Simulation summary

amorphous SiO2 with 4.1 OH/nm², reaction [C2H3O2]* + HfCp(OMe)3 → OMe* + [C2H3O2]Hf(C5H5)(OMe)2 (HfCp(OMe)3 = (cyclopentadienyl)trimethoxohafnium) at a full inhibitor layer of acetic acid (bound by AcOH + OH* → C2H3O2* + H2O; 3.4 per nm²), less one molecule per cell,, simulation cell cross-section 1.45 nm² / r2SCAN+rVV10 (remark: one patch of a glass that a learned potential made; the slab has a lower form) / reacting Hf-O distance at the transition state (shorter of two): 2.19 Å / reacting Hf-O distance at the transition state (longer of two): 2.99 Å / reacting O-Si distance at the transition state (shorter of two): 1.74 Å / reacting O-Si distance at the transition state (longer of two): 1.81 Å